strained cells' stresses (r²SCAN+rVV10) predicts that skippenite (Bi2TeSe2) in R-3m has a longitudinal modulus used as AMSET input of 59 GPa.

strained cells' stresses (r²SCAN) gives stannite Cu2HgSiTe4 (temperature: 600, bands: hse06, carriers: electrons, doping: 19) a longitudinal modulus used as AMSET input of 86 GPa.